Simulation summary

Calculations on Na₃WO₃N in #31 with r2SCAN yield an E_coh with spin-orbit coupling of 4.80 eV atom⁻¹.
With r2SCAN, we obtain for the lithium magnesium hafnium sulfide Li₂MgHfS₄ in #119 an E_coh with spin-orbit coupling of 4.50 eV atom⁻¹.